DFT results

Within r²SCAN, lanthanum-doped R3m InGaZnO$_{4}$ with a dopant concentration of 3.1×10²¹ cm⁻³ (25% of the indium sites) (crystal with Ga and Zn in separate layers, periodic array of neutral dopants, at the undoped r2SCAN lattice, site symmetry 3m) (remark: not checked against measurements) is found to have a mean nearest-neighbor distance of La of 2.358 Å, a shortest nearest-neighbor distance of La of 2.350 Å, a longest nearest-neighbor distance of La of 2.366 Å, a displacement of La from the lattice site of 0.00 Å and a mean nearest-neighbor distance of the replaced atom in the undoped host of 2.188 Å.